Calculated properties

alpha-Al2O3 (R-3c), Au_Al defect, charge -1, spin 1/2, about C1 symmetry, nucleus: O with 3 Al at 1.81 to 1.93 Å and 1 Au at 2.05 Å, 2.05 Å from the atom with the most spin
functional: HSE06
¹⁷O principal hyperfine coupling constant (smallest in magnitude): -24.6 MHz
¹⁷O principal hyperfine coupling constant (middle by magnitude): -24.9 MHz
largest-magnitude principal value of the ¹⁷O hyperfine tensor: -83.9 MHz
core-polarisation term of the isotropic ¹⁷O HFCC: 15.7 MHz

monoclinic HfO2 (P2_1/c), nearest-neighbor S_O–Si_Hf pair, charge +1, spin 1/2, on the O site with 4 Hf at a mean 2.20 Å, about C1 symmetry, nucleus: O with 3 Hf at 2.12 to 2.19 Å and 1 S at 2.35 Å, 2.35 Å from the atom with the most spin
functional: HSE06
remark: this charge is never the stable one
¹⁷O principal hyperfine coupling constant (smallest in magnitude): -23.7 MHz
¹⁷O principal hyperfine coupling constant (middle by magnitude): -24.2 MHz
largest-magnitude principal value of the ¹⁷O hyperfine tensor: -201 MHz
core-polarisation term of the isotropic ¹⁷O HFCC: 50.5 MHz

m-ZrO2, nearest-neighbor Ge_Zr–Si_Zr pair, charge -1, spin 1/2, about C1 symmetry, nucleus: O with 3 Zr at 2.15 to 2.29 Å and 1 Ge at 2.36 Å, 2.36 Å from the atom with the most spin
functional: HSE06
remark: this charge is never the stable one
¹⁷O principal hyperfine coupling constant (smallest in magnitude): -42.9 MHz
¹⁷O principal hyperfine coupling constant (middle by magnitude): -43.0 MHz
largest-magnitude principal value of the ¹⁷O hyperfine tensor: -85.4 MHz
core-polarisation term of the isotropic ¹⁷O HFCC: 11.3 MHz